DFT results

Within r2SCAN, Zn substituting for Cu in CuBS2 (space group I-42d) (6.25% Zn) is found to have a length of lattice vector a of 4.991 Å, a c-axis length of 9.058 Å, an average of the 4 shortest interatomic distances from the doping site of 2.306 Å and a ΔV/V (per-atom volumes) of 0.315 %.
Within LDA, Pd_Sn in AZTS (space group I-42m) (1 in 4) (remark: doubtful) is found to have a total spin moment m_s of the cell of 0.265 μ_B and a largest on-site spin moment of 0.024 μ_B.